With RPBE//rev-vdW-DF2, we obtain for the reaction Zr(CH3)2Cp2(g) + Si2H6(g) → ZrSi2(s) + CpH(g) + 7/2 C2H4(g) + H2(g) (remark: this method missed its lab check, putting depositions too far uphill) an electronic reaction energy of 0.37 eV, a reaction free energy with each gas at 1 bar (200 °C) of -1.81 eV, a reaction free energy with each gas at 1 bar (300 °C) of -2.28 eV and a reaction free energy with each gas at 1 bar (400 °C) of -2.74 eV.
With RPBE on r2SCAN geometries, we obtain for Ga at an Ta site in a-Ta₄₀W₃₅Si₂₅ (averaged over sites) (remark: not checked against measurements; a learned potential made the glass; only 2 sites gave a value) a substitution energy (against bulk Ga and bulk Ta) of 0.93 eV.